DFT results

* alpha-aluminum oxide (R-3c, no. 167), substitutional Y impurity at the Al site next to a substitutional C impurity at the O site, charge 0, spin 1, about C1 symmetry, nucleus: O with 4 Al at 1.85 to 1.97 Å, 2.65 Å from the atom with the most spin: r2SCAN on HSE06 geometries (remark: in a test radical the isotropic part was over 25% off the all-electron value) isotropic ¹⁷O hyperfine coupling a -16.6 MHz, axial ¹⁷O hyperfine coupling b (A∥ = a + 2b) -3.99 MHz
* AlSb (F-43m) with Mg on 6.25% of the Al sites (1.1×10²¹ cm⁻³), periodic array of neutral dopants, at the undoped r2SCAN+rVV10 lattice, no spin-orbit coupling: LAK on r2SCAN geometries (remark: the same calculation in HSE06 missed its lab check) optical effective mass of the holes 0.474 m_e, unscreened plasma energy 1.76 eV
* 4H-silicon carbide, substitutional Be impurity at the Si site next to a substitutional Be impurity at the Si site, 4H polytype, charge -1, spin 1/2, on the hexagonal site of Si and the hexagonal site of Si, about C1 symmetry, nucleus: C with 1 Be at 1.80 Å and 3 Si at 1.84 to 1.86 Å, 3.21 Å from the atom with the most spin: HSE06 principal ¹³C hyperfine value (smallest in size) 7.59 MHz, principal ¹³C hyperfine value (middle in size) 8.14 MHz, principal ¹³C hyperfine value (largest in size) 27.9 MHz, core-polarization part of the isotropic ¹³C hyperfine coupling -7.28 MHz
* H interstitial adjacent to the Ga-terminated GaAs(001)/HfO2 interface, 0.1 Å into the GaAs from interface 2, the lower cation-terminated (001) face of GaAs against HfO2, bonded to 1 O at charge +1, bonded to 1 Ga + 1 Hf at charge -1: HSE06 (remark: one site in one model; a metastable level; the H stays a proton, with its electrons on the stack's own atoms; this method missed its lab check; includes rebonding) vertical level above valence band of GaAs (charge 0 to -1) 1.53 eV, relaxation energy after the vertical transition (charge 0 to -1) 0.62 eV, mass-weighted displacement ΔQ between the charge states (0/-1) 10.8 amu^½ Å
* (0001) face of ruthenium with 25% of its hcp hollows filled by oxygen in a 2×2 superstructure, surface Ru atom (bonded to O and 9 Ru, and to Pt of the adsorbate; 1.1 Å below the adsorbate-free surface's top heavy atom; one of 3 alike) beside intact adsorbed Pt(MeCp)Me3, coverage 0.99 × 10¹⁴ cm⁻²: r2SCAN on r2SCAN+rVV10 geometries (remark: partly dissociated, with a bond stretched by over 18%) Bader charge of Ru (ground state) 0.29 e, Bader charge of Ru (with the core hole, counting its charge) -0.04 e, range of the initial-state Ru 3d5/2 shifts over the like atoms (highest less lowest) 0.08 eV
* monoclinic zirconium dioxide, F interstitial next to a substitutional Ga impurity at the Zr site, charge state 0, at the O site coordinated by 3 Zr at 2.05–2.16 Å: r2SCAN (remark: such values missed their lab check) initial-state O 1s binding-energy shift from the perfect crystal (one atom 2.0 Å from the defect's centre, the lower in value of 2 sorts there) 0.18 eV, initial-state O 1s binding-energy shift from the perfect crystal (one atom 2.0 Å from the defect's centre, the higher in value of 2 sorts there) 2.29 eV, initial-state O 1s binding-energy shift from the perfect crystal (one atom 2.3 Å from the defect's centre) 0.17 eV, initial-state O 1s binding-energy shift from the perfect crystal (one atom 2.7 Å from the defect's centre) -0.14 eV, initial-state O 1s binding-energy shift from the perfect crystal (one atom 2.9 Å from the defect's centre, the lower in value of 2 sorts there) -0.34 eV, initial-state O 1s binding-energy shift from the perfect crystal (one atom 2.9 Å from the defect's centre, the higher in value of 2 sorts there) 0.02 eV
* 2H-aluminum nitride, H interstitial next to a substitutional B impurity at the Al site, N↑ − N↓ equivalent to 1 μB at q = 0 and 0 μB at q = -1, higher-lying local minimum at q = -1: DD-r2SCAN (remark: one charge is never the lowest (negative U); such values missed their lab check) relaxation energy (charge 0, from the geometry of charge -1) 1.44 eV, Huang Rhys factor (charge 0, from the geometry of charge -1) 22, effective phonon energy (charge 0, along the 0/-1 configuration coordinate) 61 meV, relaxation energy (charge -1, from the geometry of charge 0) 1.19 eV, Huang Rhys factor (charge -1, from the geometry of charge 0) 16, effective phonon energy (charge -1, along the 0/-1 configuration coordinate) 70 meV
* 2H-molybdenum ditelluride (P63/mmc, no. 194), substitutional Pd impurity at the Mo site: r2SCAN+rVV10 with HSE06 band edges (remark: not converged with the cell's size; less sure for a partly filled d or f shell; a charge may not be stable) transition level above valence band (+2/+1) 0.22 eV, transition level below conduction band (+2/+1) 0.97 eV
* HfZrO4 (HZO) (Pc, no. 7), O self-interstitial next to a substitutional W impurity at the Hf site, polar orthorhombic phase, Hf and Zr in alternate (001) planes, charge -2, spin 1, about C1 symmetry, nucleus: Zr with 8 O at 2.06 to 2.87 Å, 3.51 Å from the atom with the most spin: DD-PBE0 on HSE06 geometries (remark: hardly checked against measurements for such a metal; the isotropic part lacks core polarization) axial ⁹¹Zr hyperfine coupling b (A∥ = a + 2b) -0.31 MHz
* aqueous cleavage of the Si-O bond of Si(NH2)(OH)2-OSiH3 (a cluster model of silicon oxynitride) by HO2⁻ (keeping its O-O bond), 3 extra explicit H2O, [etchant] = 1 M, associative pathway: LC-ωPBE-D3(BJ)/SMD//B3LYP-D4 (remark: this method missed its lab check) Gibbs energy of the reactant complex relative to the separated reactants (25 °C) -1.1 kJ/mol, Gibbs energy of the first transition state relative to the separated reactants (Si-O forms and H transfer, 25 °C) 44.2 kJ/mol, Gibbs energy of the first intermediate relative to the separated reactants (adduct, 25 °C) 7.5 kJ/mol, Gibbs energy of the second transition state relative to the separated reactants (H transfer, 25 °C) 21.7 kJ/mol, Gibbs energy of the second intermediate relative to the separated reactants (adduct, 25 °C) -0.7 kJ/mol, Gibbs energy of the third transition state relative to the separated reactants (Si-O forms, 25 °C) 34.6 kJ/mol
* MgF2 (110), reaction Mg* + PEt3(g) → Mg(PEt3)* at a top Mg atom (originally bonded to 5 F), 1.58 nm² supercell: r2SCAN+rVV10 (remark: not checked against measurements) reaction energy of the ligand's uptake -1.69 eV
* HI dissociation (HI* → H* + I*) on Al/Ir-terminated IrAl(110) carrying 4.9 preadsorbed I per square nanometre, supercell area of 1.02 nm²: RPBE//rev-vdW-DF2 (remark: the reactant is unbound in this method, so this means little) activation barrier from the adsorbed reactant 0.18 eV
* nitrogen substituting for oxygen near the interface of amorphous Al2O3 on amorphous InGa3Zn2O8, mixed Ga/In coordination (2 Ga, 1 In), 1.1 Å inside a-InGa3Zn2O8 from interface 1: HISS (remark: one site in one model; a metastable level in HSE06; includes a wider rearrangement of the stack; not converged with the cell's size; the same calculation in HSE06 missed its lab check) transition level above valence band of amorphous InGa3Zn2O8 (+1/0) 2.81 eV
* low quartz (silica), Na interstitial next to a substitutional Hf impurity at the Si site, net spin moment: 1 μB for charge 0, 0 μB for charge -1: r2SCAN (remark: one charge is never the lowest (negative U); such values missed their lab check) relaxation energy (charge 0, from the geometry of charge -1) 2.82 eV
* a Si vacancy near the interface of nitrided SiO2 on the polar faces of 4H-SiC, 0.6 Å into the 4H-SiC from interface 1, the Si face, (0001), of 4H-SiC against nitrided SiO2, at a site bonded to 3 C + 1 N: HSE06 (remark: one site in one model; one charge is only metastable; this method missed its lab check) transition level above valence band of 4H-SiC (-3/-4) 3.50 eV, transition level below conduction band of 4H-SiC (-3/-4) -0.37 eV, transition level above valence band of amorphous SiO2 (-3/-4) 6.06 eV, transition level below conduction band of amorphous SiO2 (-3/-4) 1.42 eV
* bare Ag(111), ordered monolayer of the phosphonic acid C12H24F3O3P (R-PO(OH)2 → RPO3H* + ½ H2, R = 12,12,12-trifluorododecyl), 4.63 molecules per nm², 1 per cell: BEEF-vdW on rev-vdW-DF2 geometries (remark: this kind of calculation missed its lab check; such changes were mostly too negative) change in work function on coating 1.00 eV
* non-crystalline HfO2 layer over a non-crystalline InGaZnO4 underlayer, O atom (bonded to 1 H at 1.00 Å and 2 Ga at 1.89 to 1.95 Å; bonded to the added H; 3.3 Å into the amorphous InGaZnO4 from the interface) at interstitial H (charge +1; 4.0 Å into the amorphous InGaZnO4 from the interface) in a stack: HSE06 ΔSCF (remark: atoms' shifts narrowly missed their lab check; one small model of the interface) core-level O 1s binding-energy shift (relative to the same atom without the defect) 1.99 eV
* amorphous In-Ga oxide (In:Ga = 1:5), Ga atom (bonded to 4 O; 3.03 Å from the defect) at interstitial H (charge -1; as a hydroxyl; nearest metals Ga at 2.5 Å, Ga at 2.6 Å, Ga at 2.8 Å, Ga at 3.0 Å and Ga at 3.2 Å): r2SCAN (remark: not checked against measurements; a learned potential made the glass; metals trap two of the electrons, and in HSE06 such forms are almost never as stable as charge +1; includes a lasting rearrangement of the glass; without the cell's charged background, about 0.2 eV higher per unit of positive charge; with the core hole its sign may differ) initial-state Ga 1s binding-energy shift (relative to its element's mean in the defect-free film) -0.48 eV, initial-state Ga 1s binding-energy shift (relative to the same atom without the defect) -0.19 eV
* polar orthorhombic hafnia (Pca21, no. 29), substitutional Mg impurity at the Hf site next to a substitutional La impurity at the Hf site, charge 0, spin 1/2, about C1 symmetry, nucleus: O with 2 Hf at 2.03 Å and 1 La at 2.37 Å, 2.54 Å from the atom with the most spin: HSE06 (remark: the electron may be partly the host's own) principal ¹⁷O hyperfine value (smallest in size) 0.48 MHz, principal ¹⁷O hyperfine value (middle in size) 0.74 MHz, principal ¹⁷O hyperfine value (largest in size) -41.1 MHz, core-polarization part of the isotropic ¹⁷O hyperfine coupling 11.7 MHz
* splitting of surface-bound CoCl2 into adsorbed CoCl and one chlorine adatom on the silicon-terminated (111) face of CoSi2 precovered with 5.4 cobalt atoms per square nanometer, supercell area of 1.12 nm²: RPBE//rev-vdW-DF2 (remark: this method puts whole depositions too far uphill) reaction energy (each species adsorbed separately) 0.24 eV
* oxygen vacancy with incorporated sulfur near the interface between amorphous HfO2 and the amorphous In2O3 beneath it, 5.4 Å deep in a-HfO2, measured from interface 1: HISS (remark: one site in one model; not checked against measurements) binding energy (positive if bound) relative to a free S atom (charge +1 before and after) 3.59 eV, binding energy (positive if bound) relative to a free S atom (charge 0 before and after) 5.48 eV
* a-In–Ga–Zn–O with cation ratio In:Ga:Zn = 4:1:1, O atom (bonded to 2 In and 1 Ga; 2.74 Å from the defect) at an O vacancy holding one H (charge -1; as H on metal; the missing O was bonded to 2 In, 1 Ga and 1 Zn; nearest metals Zn at 2.0 Å, In at 2.2 Å, In at 2.3 Å, Ga at 2.5 Å and Ga at 3.3 Å): HSE06 on r2SCAN geometries (remark: such values missed their lab check; a learned potential made the glass; it may ionize in a larger cell; metals trap two of the electrons, and in HSE06 such forms are almost never as stable as charge +1) quadrupole coupling C_Q of ¹⁷O 5.03 MHz
* TiSi (Pnma), I trapped at a vacancy of Si, I next to 7 Ti and 3 Si: r2SCAN Bader charge of I -1.03 e, Bader volume of I 24.0 Å³
* polar orthorhombic (Pca21) ZrO2 with Ca on 6.25% of the cation sites and Ta on 12.5% of the cation sites, zero stress, one Zr26Ta4Ca2O64 SQS supercell, coherent switching, oxygen moving across the cation planes, Pbcm pathway: r2SCAN (remark: not checked against measurements) switching barrier 140.9 meV per formula unit, energy of the reversed state relative to the start, with the dopants left in place 3.5 meV per formula unit, spontaneous polarization (half the charge switched along c) 70.4 μC/cm²